DFT results

Task: estimate the GGA-PBEsol result for CdHg$_5$Te$_6$ (P31m).
Answer: E$_f$ -0.17 eV per atom

Task: estimate the GGA-PBEsol result for SbO$_2$ (antimony(III,V) oxide) (P4$_2$/mnm).
Answer: E$_f$ -1.24 eV per atom
Experimentally, Sb2O4 (phase not stated) has a formation enthalpy of -895 kJ/mol, or -1.55 eV/atom (298 K).

Task: estimate the GGA-PBE result for PtZnAl (F-43m).
Answer: E$_f$ -0.61 eV per atom

Task: estimate the r²SCAN result for Chevrel-phase LiMo6Se8 (R-3) (remark: doubtful: it includes the strain energy of another functional's geometry).
Answer: E$_f$ -0.68 eV per atom

Q: What does GGA-PBEsol give for ScZn$_2$SbO$_6$ (Fm-3m)?
A: The E$_f$ is -1.39 eV per atom.

Q: What does LDA give for CaMnS$_3$ (P6$_3$mc) (remark: doubtful: it includes the strain energy of another functional's geometry)?
A: The E$_f$ is -1.17 eV per atom.

Task: estimate the SevenNet-l3i5 (machine-learned potential) result for ZrW$_2$TaSi$_4$ (Pm).
Answer: E$_f$ -0.35 eV per atom

Task: estimate the GGA-PBEsol result for AuAgCl$_2$ (R3m).
Answer: E$_f$ -0.13 eV per atom

Task: estimate the PET-MAD-S 1.6 (machine-learned potential) result for InAlNSb (R3m).
Answer: E$_f$ -0.11 eV per atom

Q: What does LDA give for a sheet of Re$_2$S$_2$SeTe?
A: The E$_f$ is -0.20 eV per atom.

Task: estimate the LDA result for In$_3$Al$_3$N$_2$Sb$_4$ (P3m1) (remark: doubtful: it includes the strain energy of another functional's geometry).
Answer: E$_f$ -0.05 eV per atom

Q: What does GGA-PBE give for In$_5$PSb$_4$ (R3m)?
A: The E$_f$ is -0.11 eV per atom.

Task: estimate the GGA-PBEsol result for NbSiC$_2$ (P3m1).
Answer: E$_f$ 0.03 eV per atom

Q: What does r²SCAN give for LiCrNbO$_4$ (P4$_3$22) (remark: doubtful: it includes the strain energy of another functional's geometry)?
A: The E$_f$ is -2.45 eV per atom.

Q: What does GGA-PBE give for MnOTe (Imm2) (remark: doubtful: it includes the strain energy of another functional's geometry)?
A: The E$_f$ is -0.79 eV per atom.

Task: estimate the PET-MAD-S 1.6 (machine-learned potential) result for Ta$_5$NbC$_3$ (Cm).
Answer: E$_f$ -0.71 eV per atom

Task: estimate the RPBE result for Ru4Ge3Si (R3) (remark: doubtful: it includes the strain energy of another functional's geometry).
Answer: E$_f$ -0.31 eV per atom

Q: What does GGA-PBE give for Ge$_2$InBiTe$_5$ (P3m1) (remark: doubtful: it includes the strain energy of another functional's geometry)?
A: The E$_f$ is -0.15 eV per atom.

Q: What does MS2 give for Li3Ge2 (P4/mbm) (remark: doubtful: it includes the strain energy of another functional's geometry)?
A: The E$_f$ is -0.24 eV per atom.

Q: What does GGA-PBE give for CdRuPBi (R3m)?
A: The E$_f$ is 0.04 eV per atom.

Task: estimate the GGA-PBE result for a sheet of InGaSe$_2$.
Answer: E$_f$ -0.54 eV per atom

Task: estimate the GGA-PBEsol result for LuCoTeSe (P3m1).
Answer: E$_f$ -0.70 eV per atom

Q: What does PET-OMAD-S (machine-learned potential) give for NbRe$_5$ (Cmmm)?
A: The E$_f$ is 0.14 eV per atom.

Task: estimate the LDA result for Mg2Hg2SeTe3 (Pm).
Answer: E$_f$ -0.49 eV per atom